Computed values

the Au3Cd2 (001) surface (space group #12) (14.2 Å film) was studied in PW91, where its surface energy σ equals 1.0 J/m².